DFT results

tetragonal K2PtCl4 [P4/mmm], neutral V_{Cl}, 28-atom simulation cell, with respect to the elemental phases / DFT (LDA) (remark: doubtful: it includes the strain energy of another functional's geometry) / E_form: 3.39 eV
monoclinic YSc2InN4 [P2/m], neutral V_{In}, 32-atom simulation cell, with respect to the elemental phases / DFT-PBE (remark: doubtful: it includes the strain energy of another functional's geometry) / E_form: 4.19 eV
trigonal NbWSe3Te [P3m1], neutral Nb_{Te}, 24-atom simulation cell, with respect to the elemental phases / DFT (LDA) (remark: doubtful: it includes the strain energy of another functional's geometry) / E_form: 1.93 eV
rhombohedral CoNiSi4 [R-3m], neutral V_{Ni}, 24-atom simulation cell, with respect to the elemental phases / DFT-PBE (remark: doubtful: it includes the strain energy of another functional's geometry) / E_form: 2.41 eV
C15 ZrMn2 [Fd-3m], neutral Zr-on-Mn antisite, 24-atom cell, Zr-rich / DFT-PBEsol / E_form: 0.96 eV
WSeTe, neutral Te vacancy in a sheet, 36-atom cell, from the pure elements / DFT-r2SCAN (remark: doubtful: it includes the strain energy of another functional's geometry) / E_form: 1.86 eV
cubic ordered Ge0.5Si2.5N4 [F-43m], neutral V_{N} (next to 4 Si), 28-atom simulation cell, with respect to the elemental phases / PET-OMat-S (machine-learned potential) / E_form: 4.12 eV
rhombohedral ordered Sn0.2Si0.8C [R3m], neutral Cu_{i}, 30-atom simulation cell, with respect to the elemental phases / PBE+D3(BJ) (remark: doubtful: it includes the strain energy of another functional's geometry) / E_form: 5.36 eV
PbAl2SnO6 [R3], neutral Sn vacancy, 40-atom cell, from the pure elements / DFT-PBEsol / E_form: 4.93 eV
thortveitite-type Y2Si2O7, neutral V_{O} (site 2 of 3), 33-atom simulation cell, with respect to the elemental phases / DFT-PBE / E_form: 5.58 eV
orthorhombic Ti2AlN [Cmcm], neutral V_{Ti}, -0.5% biaxial epitaxial strain on (10-10) (ordered-phase indexing), 32-atom simulation cell, elemental phases as reference / DFT-PBEsol / E_form: 3.85 eV
B1 VC, neutral N_{i}, in the vanadium-rich limit, using a cell of 32 atoms / SevenNet-l3i5 (machine-learned potential) / E_form: 3.12 eV
SnSiGe2 [P1], neutral Si vacancy (site 2 of 3), 24-atom cell, from the pure elements / WC (remark: doubtful: it includes the strain energy of another functional's geometry) / E_form: 1.00 eV
Sc2AlN3 [Immm], neutral Sc vacancy, 30-atom cell, from the pure elements / DFT (LDA) (remark: doubtful: it includes the strain energy of another functional's geometry) / E_form: 9.66 eV
trigonal ZrTiS2Se2 [P-3m1], neutral V_{S}, 24-atom simulation cell, with respect to the elemental phases / MACE-MPA-0 (machine-learned potential) (remark: doubtful: it includes the strain energy of another functional's geometry) / E_form: 2.75 eV
PtPdAu2 [P2/m], neutral Pt-on-Au antisite (next to 6 Au, 4 Pd and 2 Pt), 32-atom cell, from the pure elements / DFT-PBE / E_form: 0.33 eV
trigonal CaAl2CGe [P3m1], neutral V_{Ca}, 30-atom simulation cell, with respect to the elemental phases / DFT-PBE / E_form: 2.10 eV
monoclinic ordered Hf0.75Ti0.25S2 [P2/m], neutral V_{S} (site 1 of 3), 24-atom simulation cell, with respect to the elemental phases / rev-vdW-DF2 (remark: doubtful) / E_form: 3.21 eV
tetragonal In2GaAs3 [I-4m2], neutral V_{As} (next to 2 Ga and 2 In), 30-atom simulation cell, with respect to the elemental phases / MACE-MPA-0 (machine-learned potential) / E_form: 2.08 eV
SnGe2Si3N8 [Pm], neutral Si-on-Ge antisite (site 1 of 2), 42-atom cell, from the pure elements / DFT-PBE / E_form: -2.50 eV
Bi5SbTe9, neutral Bi_{Te} (site 7 of 9) in a sheet, 30-atom simulation cell, with respect to the elemental phases / rev-vdW-DF2 (remark: doubtful: it includes the strain energy of another functional's geometry) / E_form: 1.11 eV
trigonal SnGe2SeTe2 [P3m1], neutral Ge_{Se}, 24-atom simulation cell, with respect to the elemental phases / PET-OMat-S (machine-learned potential) / E_form: 1.72 eV
monoclinic MoSi3C4 [Cm], neutral Si_{C} (site 8 of 8), 32-atom simulation cell, with respect to the elemental phases / DFT (LDA) (remark: doubtful: it includes the strain energy of another functional's geometry) / E_form: 2.30 eV
triclinic ordered Si2.25Ge0.75N4 [P1], neutral V_{N} (site 7 of 16), 28-atom simulation cell, with respect to the elemental phases / revTPSS (remark: doubtful: it includes the strain energy of another functional's geometry) / E_form: 4.24 eV